Computed values

HfTiZrNi4Si4 in Imm2; r2SCAN meta-GGA; elastic Debye temperature: 554.1 K
ScNiGa2 in Cmcm, #63; r2SCAN meta-GGA; elastic Debye temperature: 431.7 K
Fe5Ag2Pt2Ni in Pmm2, #25; EAM (force field); elastic Debye temperature: 277.2 K
Rb2NiBi2 in Cmcm, #63; PET-OMat-S+D3(BJ) (machine-learned potential); elastic Debye temperature: 126.1 K
TiAlBrCl5 in P1, #1; MACE-MPA-0 (machine-learned potential); elastic Debye temperature: 325.1 K
K2Cd2STeSe in Cm, #8; r2SCAN meta-GGA; elastic Debye temperature: 157.0 K
Y4Ni3PdAs4 in Pmm2, #25; SevenNet-l3i5 (machine-learned potential); elastic Debye temperature: 297.9 K
TiNiCuAl in Imm2, #44; DFT (PBEsol); elastic Debye temperature: 462.5 K
KHI2 in I4/mcm; DFT-LDA; elastic Debye temperature: 138.5 K
Nb10CuRh in C2/m, #12; MACE-MPA-0 (machine-learned potential); elastic Debye temperature: 300.4 K
IrBi2 in C2/m; DFT (PBEsol); elastic Debye temperature: 127.8 K
RhAuSn2 in P-3m1, #164; DFT (PBEsol); elastic Debye temperature: 229.7 K
Ta2AlC in R3m, #160; DFT (PBEsol); elastic Debye temperature: 455.4 K [experiment: Ta2AlC (211 MAX phase, P63/mmc): Debye temperature 326 K (calorimetric)]
Nb3Ag in Fm-3m, #225; PET-OMAD-S (machine-learned potential); elastic Debye temperature: 254.6 K
LaYMg4Cd2 in P4/mmm; SevenNet-0 (machine-learned potential); elastic Debye temperature: 174.9 K
CaScSe2 in R-3m, #166; DFT (PBEsol); elastic Debye temperature: 367.2 K
BaSrZrTiO6 in F-43m, #216; SevenNet-0+D3(BJ) (machine-learned potential); elastic Debye temperature: 549.0 K
ordered Hf0.75Ti0.25O2 in Immm, #71; r2SCAN meta-GGA; elastic Debye temperature: 528.8 K
Li5Y3 in Amm2, #38; PET-OMat-S (machine-learned potential); elastic Debye temperature: 241.7 K
IrCo5Al6 in Cmmm, #65; DFT (PBEsol); elastic Debye temperature: 570.2 K
YSc2InN4 in P2/m, #10; DFT (PBEsol); elastic Debye temperature: 658.4 K
TiV2 in I4/mmm, #139; DFT (PBEsol); elastic Debye temperature: 356.3 K
Pt3AgCu8 in C2/m, #12; DFT (PBEsol); elastic Debye temperature: 301.6 K
HfZrPd2Ge2 in Pmn21; r2SCAN meta-GGA; elastic Debye temperature: 366.6 K
Pd3Mg in Fmmm; DFT (PBEsol); elastic Debye temperature: 317.2 K
Pt3Cu2In in Cmmm; DFT (PBEsol); elastic Debye temperature: 276.7 K
CsSbF4 in C2; DFT (PBEsol); elastic Debye temperature: 130.1 K
La2RhSe in R-3m; DFT (PBEsol); elastic Debye temperature: 229.1 K
TiCoGe in Pnma, #62; PET-OMat-S (machine-learned potential); elastic Debye temperature: 442.6 K
Y5Sc3As7P in R3m, #160; DFT (PBEsol); elastic Debye temperature: 375.7 K
In5PAsSb3 in Imm2; DFT (PBEsol); elastic Debye temperature: 213.7 K
GaAl4PAs4 in Cm, #8; PET-OMAD-S (machine-learned potential); elastic Debye temperature: 368.1 K